Computed values

r2SCAN+rVV10 predicts that a Cl atom (bonded to Hf) of intact adsorbed HfCl4 on bare monoclinic-phase HfO$_{2}$ (001) substrate (0.95 nm⁻² coverage) (remark: the surface is metastable, as it has a lower form; partly dissociated, with a bond stretched by over 18%; a bond of the surface opens) has a d(Cl–Hf) of 2.35 Å and a height h above the top non-H atom of the adsorbate-free slab of 3.7 Å.